DFT results

compound  case  functional  remark  result
argutite (GeO2)  complex formed by F replacing O and an O vacancy, energetically preferred configuration in each charge state  DFT-r2SCAN  the pair may not be bound; not checked against measurements  lowest principal value of the force dipole tensor at defect charge q = +3, Fermi level at the top of the valence band (positive when it dilates the crystal) -7.4 eV; second-largest principal value of the elastic dipole tensor Pij at q = +3 with the Fermi level at the valence band edge (positive sign for expansion) 10.7 eV; elastic dipole tensor, max. principal value (q = +3, EF at VBM, > 0 for expansion) 25.1 eV
a-InGaZnO (In:Ga:Zn = 1:3:2)  Zn atom (bonded to 5 O; to 4 O without the defect; 3.42 Å from the defect) at an O vacancy (charge +2; the missing O was bonded to 1 In and 2 Ga; nearest metals Ga at 2.3 Å, In at 2.3 Å, Ga at 2.8 Å, Ga at 3.2 Å and Ga at 3.2 Å)  LAK on r2SCAN geometries  such values missed their lab check; a learned potential made the glass  C_Q (e²qQ/h) of ⁶⁷Zn 18.0 MHz
3C-SiC (F-43m) with As on 3.12% of the C sites (1.5×10²¹ cm⁻³)  periodic array of neutral dopants, at the undoped r2SCAN lattice, no spin-orbit coupling  DFT-r2SCAN  not checked against measurements  doping-induced shift of the lowest VBM-derived level -0.794 eV; share of the valence-band-edge spectral weight in the lowest split level 7 %; doping shift ΔEv of the second-lowest-energy component of the split VB edge 0.052 eV; spectral weight of the second-lowest VBM-derived level 91 %
amorphous Si3N4 with 4.3 F and 4.3 NH per nm²  reaction N-H* + HfCl4 → N-HfCl3* + HCl, 1.16 nm² cell  HSE06-D3(BJ)//r2SCAN+rVV10  not checked against measurements; its edge-sharing tetrahedra may be unusually reactive; one patch of a glass that a learned potential made; the slab has a lower form  reaction energy to the adsorbed products, relative to the separated reactants -0.24 eV; E(separated products) − E(separated reactants) 0.11 eV; energy cost of desorbing the volatile by-product 0.35 eV